DFT results

Task: estimate the PBEsol result for TaHf3C2N2 (No. 65).
Answer: bulk modulus 287 GPa

Task: estimate the PET-OMAD-S (machine-learned potential) result for Mo2AlInO8 (No. 164) (+0.5% equibiaxial strain in (0001)).
Answer: energy relative to the unstrained cell 0.407 meV/atom and mean in-plane stress, positive in tension 0.810 GPa